Computed values

Formula	Symmetry	Method	Result
K2BaV3F12	C2/m	r2SCAN+U	Js 0.28 T; spin polarisation at the Fermi level 100 %
GaAlV2O6	R3	r2SCAN+U	Js 0.48 T
InCrVCl6	P312	r2SCAN+U+rVV10	Js 0.30 T
Ti3FeIr2GaAl2	Amm2	DFT-r2SCAN	Js 0.16 T; spin polarisation at the Fermi level -6 %
Rb3MnCl7	P4/mbm	r2SCAN+U+rVV10	Js 0.11 T
VN2F4	P2/m	r2SCAN+U+rVV10	Js 0.11 T
Mo2CrMn5B2	P4/mbm	DFT-r2SCAN	Js 0.075 T; spin polarisation at the Fermi level -7 %
TaNbFe2	Fm-3m	DFT-r2SCAN	Js 0.41 T; spin polarisation at the Fermi level 62 %
Sc2IrAl3	P6_3/mmc	DFT-r2SCAN	Js 0.031 T; spin polarisation at the Fermi level -13 %
ScNpZrO6	P4_2nm	DFT-r2SCAN	Js 0.20 T
Ba2Sr6Pd	Fm-3m	DFT-r2SCAN	Js 0.017 T; spin polarisation at the Fermi level -10 %
CdTcF6	R-3	DFT-r2SCAN	Js 0.30 T